Simulation summary

## amorphous In-Ga-Zn oxide (In:Ga:Zn = 4:2:3), Zn atom (bonded to 5 O; 3.65 Å from the defect) at interstitial H (charge -1; as H on metal; nearest metals In at 1.8 Å, Zn at 1.8 Å, Ga at 2.8 Å, In at 2.9 Å and Zn at 3.0 Å)
HSE06 on r²SCAN geometries results
remark: such values missed their lab check; a learned potential made the glass; usually not the lowest form at this charge
⁶⁷Zn quadrupolar coupling constant C_Q: -24.5 MHz

## bare α-Al2O3 (0001) substrate, N atom (bonded to 3 Si, and to Al of the surface) of intact adsorbed trisilylamine, adsorbed at an areal density of 0.73/nm²
r²SCAN on r²SCAN+rVV10 geometries results
remark: at best metastable, as a reacted form is lower
ground-state Bader charge of N: -2.34 e
QTAIM charge of N in the presence of the core hole, including the hole's charge: -1.76 e
increase in the adsorbate's Bader electron population with the core hole (an overestimate of the charge transfer): 0.15

## freestanding HfO2 membrane with (011) faces and 8 cation layers, derived from the monoclinic P21/c polymorph, H2O coverage of 2 per 37 Å² on each side
r²SCAN+rVV10 results
remark: not checked against measurements
mean d(M–O_3c) at the surface: 2.08 Å
average net atomic charge (Bader) of surface oxygen with 3 cation neighbors: -1.31 e
mean cation–OH bond distance for 1-fold coordinated OH at the surface: 1.99 Å
average Bader charge on surface OH species coordinated to 1 metal atom: -0.67 e
mean surface M–(μ_2-OH) distance: 2.12 Å
average q_Bader of surface OH bound to 2 cations: -0.67 e

## amorphous TiO2 with 4.1×10¹⁴ OH/cm², bis(ethylbenzene)molybdenum adsorbed, 1.46 nm² supercell, gas pressure 10 Pa
transition-state theory on r²SCAN+rVV10 results
remark: not checked against measurements; an electron probably moves on adsorption; one patch of a glass that a learned potential made; the adsorbed molecule is an ion
log10 θeq of the intact molecule at 250 °C, neglecting reactions: -0.1

## hydrogenated amorphous silicon, with 10% H (modelled as H12Si108), one NO molecule, at one cell's lowest site, centred 2.53 Å from the nearest atom of the undisturbed glass, closest contact N to Si 2.02 Å
r²SCAN on r²SCAN+rVV10 geometries results
remark: not checked against measurements; a learned potential made the glass; the search can miss sites where the gas takes an electron or reacts; for the intact gas, which may also react with the glass; the gas is partly an ion, which semilocal DFT favours
E(host + dissolved gas) − E(host) − E(free gas): 0.03 eV

## SiF3(ads) on CoSi2(111) with Si termination
r²SCAN+rVV10//rev-vdW-DF2 results
remark: the same calculation in rev-vdW-DF2 missed its lab check
ΔE_form with HF, SiH4 and H2 gases as the energy reference: -5.14 eV

## clean Cu(111), reaction H2 → H* + H* (dissociative adsorption), 0.88 nm² surface cell
r²SCAN+rVV10 results
TS bond length of the H–H bond that is cleaved: 0.91 Å
νi(TS), lower bound: 384 cm^-1

## β-trisilicon tetranitride, V_N-Al_Si complex, charge +1, spin 1/2, on the N site with 3 Si at a mean 1.73 Å, about Cs symmetry, nucleus: Al with 3 N at 1.77 Å, part of the defect, 3.46 Å from the atom with the most spin
r²SCAN on HSE06 geometries results
remark: this charge is never the stable one
quadrupole coupling constant CQ(²⁷Al): 29.0 MHz
∫(ρ↑ − ρ↓) dV over the atom's Voronoi cell: 0.082 electrons